Simulation summary

At the HSE06 hybrid DFT level, Cd3Te2Cl2 [I213] shows a computed VBM–CBM gap of 2.52 eV.